[Stillinger-Weber (force field)] S3 Se1 Zn4 [P3m1, No. 156], under biaxial strain of +1.5% in the (112̄0) plane: energy relative to the unstrained cell = 3.292 meV/atom, mean in-plane stress, positive in tension = 1.667 GPa
[PBEsol] Ge2 Pb1 Si1 [P4̄m2, No. 115], +2.4% strain along the [100] axis, no transverse cell relaxation: energy relative to the unstrained cell = 4.156 meV/atom, uniaxial stress, positive in tension = 2.107 GPa